Simulation summary

Calculations on a surface Hf atom (bonded to 6 O, and to F of the adsorbate; 1.5 Å below the adsorbate-free surface's top heavy atom; one of 2 alike) beside reacted XeF2 (split into Xe (on Hf) and 2 × F (on Hf)) on hydroxyl-covered monoclinic HfO2(-111) with OH densities of 2.3 nm⁻² (terminal) and 2.3 nm⁻² (bridging) (surface coverage 0.76 nm⁻²) with PBEsol ΔSCF on r2SCAN+rVV10 geometries (remark: its lab check passed, but had no case like this; other products may be lower; less sure for a transition metal in a compound) yield a Hf 4f7/2 binding energy shift relative to the substrate peak of 0.03 eV. With HSE06 ΔSCF on r2SCAN+rVV10 geometries, we obtain for a Hf atom (in ClHHfO; bonded to O and Cl, and to 3 O of the surface) of the adsorbed product of the step (O)2HfCl2* + H2O → (O)2HfCl(OH)* + HCl (earlier: HfCl4 binds at O-H and loses Cl as HCl, then the grafted group loses Cl as HCl to another O-H) on amorphous SiO2 with 4.1 OH groups/nm² (surface coverage 0.69 nm⁻²) (remark: not checked against measurements; one small patch, and a learned potential made the glass; the surface is metastable, as it has a lower form; the product may have lower forms; less sure for a transition metal in a compound) a hafnium 4f7/2 core-electron binding energy shift (ΔCEBE) from Hf bonded to 4 Cl in gaseous HfCl4 of -1.18 eV. Calculations on a Hf atom (in Br4Hf; bonded to 4 Br, and to 4 W of the surface) of reacted HfBr4 (split into Br2Hf (on W) and 2 × Br (on W)) on bare W(110) (coverage 0.88 per nm²) with RPBE ΔSCF on r2SCAN+rVV10 geometries (remark: not checked against measurements; other products may be lower; less sure for a transition metal in a compound) yield a Hf 4f7/2 binding energy shift relative to Hf bonded to 4 Br in gas-phase HfBr4, with the work function of the adsorbate-free surface added of -3.78 eV. Calculations on a Hf atom (in Br3Hf; bonded to 3 Br, and to 2 N of the surface) of reacted HfBr4 (split into Br3Hf (on N) and Br (on Si)) on amorphous Si3N4 with NH2 and NH surface densities of 4.3 and 4.3 nm⁻², respectively (surface coverage 0.86 nm⁻²) with HSE06 ΔSCF on r2SCAN+rVV10 geometries (remark: not checked against measurements; one small patch, and a learned potential made the glass; the surface is metastable, as it has a lower form; other products may be lower; less sure, as electrons probably drifted into a level that the hole pulls down; less sure for a transition metal in a compound) yield a hafnium 4f7/2 core-electron binding energy shift (ΔCEBE) from Hf bonded to 4 Br in gaseous HfBr4 of -2.86 eV. With RPBE ΔSCF on r2SCAN+rVV10 geometries, we obtain for a Hf atom (bonded to H and 12 C) of intact adsorbed HfCp2Me2 on (0001) face of ruthenium with 25% of its hcp hollows filled by oxygen in a 2×2 superstructure (surface coverage 0.99 nm⁻²) (remark: not checked against measurements; at best metastable, as a reacted form is lower; less sure for a transition metal in a compound) a core-level Hf 4f7/2 binding-energy shift (relative to Hf bonded to 12 C in gaseous HfCp2Me2, after adding the adsorbate-free surface's work function) of 0.05 eV.